DFT results

Sn2SSe3 [P-3m1] was studied in r2SCAN+D3(BJ), where its volume equals 25 Å³/atom. CsNaTe [P4/nmm] was studied in DFT-r2SCAN, where its volume equals 41 Å³/atom. Within DFT-PBEsol, Co3Pd [Imm2] (FM) is found to have a volume of 12 Å³/atom. Zr2CoRuNi2Si4 [C222] was studied in PET-OMat-S (machine-learned potential), where its volume equals 14 Å³/atom.